First-principles data

Crystal & Symmetry & Functional & Remark & Energy of formation [eV/atom] & experimental value \\
\hline
AgTmS2 & R-3m & r2SCAN meta-GGA & - & -1.44 & - \\
Fe5GaAl2 & P42/mmc & TM & doubtful: it includes the strain energy of another functional's geometry & -0.19 & - \\
AlInS$_{2}$ & R$\bar{3}$m & WC & doubtful: it includes the strain energy of another functional's geometry & -0.79 & - \\
Fe$_{9}$Mn$_{3}$NiPt$_{2}$ & Cm & HSE06 hybrid DFT & doubtful: it includes the strain energy of another functional's geometry & 0.19 & - \\
BaCaCd$_{8}$Co$_{4}$Mg$_{4}$Sr$_{2}$ & I4/mmm & HSE06 hybrid DFT & - & 0.15 & - \\
V2Pt3 & Immm & DFT-LDA & doubtful: it includes the strain energy of another functional's geometry & -0.55 & - \\
AuIn$_{3}$Sb$_{2}$Te$_{2}$ & P$\bar{4}$m2 & DFT (PBEsol) & - & -0.12 & - \\
BaCa3S4 & P4/mmm & HSE06 hybrid DFT & doubtful: it includes the strain energy of another functional's geometry & -2.22 & - \\
O$_{6}$Pb$_{2}$SnTi & R3m & r2SCAN meta-GGA & - & -2.09 & - \\
HfN$_{2}$NbZr & R3m & r2SCAN meta-GGA & - & -1.53 & - \\
Pt$_{2}$Si$_{2}$Zn & C2/m & r2SCAN meta-GGA & - & -0.54 & - \\
Hg$_{2}$Pb$_{2}$SnTe$_{5}$ & R3m & DFT (PBEsol) & - & -0.22 & - \\
Al5As4Sb & Imm2 & DFT-LDA & - & -0.39 & - \\
AgGa$_{2}$NiZn$_{4}$ & P4/mmm & HSE06 hybrid DFT & doubtful: it includes the strain energy of another functional's geometry & 0.01 & - \\
Mg$_{3}$S$_{4}$Se$_{2}$Zn$_{3}$ & P3m1 & HSE06 hybrid DFT & - & -1.19 & - \\
MoO$_{3}$Sr & I4/mcm & DFT (PBEsol) & - & -2.54 & MoO3Sr (Pm-3m): formation enthalpy = -306 kcal/mol (298 K) \\